First-principles data

We ran RPA@r2SCAN on ScPb2TaO6 [I4/m] and found that its relative energy E_rel (reference: Fm-3m structure) is -16.37 meV atom⁻¹.